Computed values

## AlBiTe3 (010) surface [P2_1/m, No. 11], 8.3 Å thick film
DFT-PBEsol results
calculated energy band gap: 0.96 eV

## CdTlF2Cl [P4mm, No. 99], Br substitutional on Cl (Br_Cl), x_Br = 25%
MN12-L results
calculated maximum gap around the Fermi energy: 2.987 eV
calculated energy gap between occupied and unoccupied states: 2.987 eV

## Pt3LaSb [I4mm, No. 107]
PET-OMat-S (machine-learned potential) results
min. optical phonon freq. at Γ (imag. as negative): 64.11 cm-1

## Ni2CoV3Si3 (11-20) surface [P3m1, No. 156], 7.4 Å thick film
MACE-MPA-0 (machine-learned potential) results
surface energy per unit area: 1.58 J m-2

## CoRuCaSi2 [I-4m2, No. 119], neutral Ca vacancy (V_Ca), 25 atoms per supercell, pure elements as reference
r2SCAN-L results
remark: doubtful: it includes the strain energy of another functional's geometry
defect formation enthalpy ΔHf: 3.49 eV

## Co3FeSc2 [R-3m, No. 166]
PBEsol+DMFT results
largest long-lived d-shell local moment in the paramagnetic state: 1.439 Bohr magnetons
largest instantaneous d-shell moment m_inst: 2.179 Bohr magnetons

## MoCs2Br6 [Fm-3m, No. 225], neutral Cs vacancy (V_Cs), 36 atoms per supercell, pure elements as reference
PET-OMat-S (machine-learned potential) results
defect formation enthalpy ΔHf: 3.79 eV

## Y4LaSe5 [R-3m, No. 166], neutral Se vacancy (V_Se) (site 3 of 3), 30 atoms per supercell, pure elements as reference
PET-OMat-S (machine-learned potential) results
defect formation enthalpy ΔHf: 4.14 eV

## MnNbLaGe2 (100) surface [I-4m2, No. 119], 8.1 Å thick film
DFT (r2SCAN) results
net spin moment: 0.55 μB per atom

## Hf4CN2 [P1, No. 1]
DFT-PBEsol results
calculated energy band gap: 0.00 eV

## Zn2Ge2Sb3P [C2, No. 5]
DFT (r2SCAN) results
remark: doubtful
electron effective mass m*: 0.17 m₀

## CuTa2O6 (copper(II) tantalate) [Imm2, No. 44], Nb substitutional on Ta (Nb_Ta), substitution level 1/8
r2SCAN+rVV10 results
remark: doubtful: it includes the strain energy of another functional's geometry
substitution energy E_sub: 0.74 eV

## CuAgTeO [P4/nmm, No. 129]
DFT-PBEsol results
V/N: 18.5 A^3/atom

## Ga2Hf5N3 [R-3m, No. 166], neutral Ga-on-N antisite (Ga_N) (site 1 of 2), 40 atoms per supercell, pure elements as reference
MACE-MPA-0 (machine-learned potential) results
defect formation enthalpy ΔHf: 5.75 eV

## KRb2OCl (110) surface [Cmcm, No. 63], 3.9 Å thick film
hybrid DFT (HSE06) results
surface energy per unit area: 0.23 J m-2

## BaN6 (barium azide) [P2_1/m, No. 11], (010) face, 6.5 Å thick film
HISS results
conduction band minimum below the vacuum level: 0.91 eV

## Tl2MgSiTe4 [I-42m, No. 121]
AM05 results
formation energy per atom: -0.38 eV atom⁻¹

## Ti2CaSrO6 (100) surface [I-42m, No. 121], 8.1 Å thick film
rigid-ion Morse (force field) results
surface energy per unit area: 1.56 J m-2

## FeLi2Br4 [Cmmm, No. 65], Cr substitutional on Fe (Cr_Fe), substitution level 1/4
DFT (r2SCAN) results
net spin magnetization integrated over the cell: 16 Bohr magnetons
max. atomic spin moment ms: 3.719 Bohr magnetons

## FeRhPd [P4/nmm], (110) surface, 7.6 Å film
DFT (r2SCAN) results
net spin moment: 1.47 μB per atom

## AgCuCeK2S4 [Cm, No. 8]
PET-OMat-S (machine-learned potential) results
GH: 14.82 GPa
isotropic Young's modulus in the Voigt–Reuss–Hill (VRH) scheme: 38.40 GPa
Γ-point frequency of the computational cell's topmost phonon branch: 279.0 cm-1
mixing energy relative to K2CeCu2S4 and K2CeAg2S4 in the C2/m structure: 9.342 meV/atom
Poisson's ratio νH in the Hill approximation: 0.296
polycrystalline P-wave velocity: 3.603 km s⁻¹

## MgCd7Se6Te2 [C2], neutral Cd-on-Te antisite, 32-atom cell
DFT (r2SCAN) results
calculated maximum gap around the Fermi energy: 0.927 eV
calculated energy gap between occupied and unoccupied states: 0.927 eV

## ZnPt3Ba2Si4 [C222, No. 21], Sr substitutional on Ba (Sr_Ba), substitution level 1/6
DFT-PBEsol results
substitution energy E_sub: -0.37 eV

## CuSr [R-3m, No. 166]
r2SCAN+SOC results
density of states within about 0.2 eV of the Fermi energy: 0.544 states/eV per atom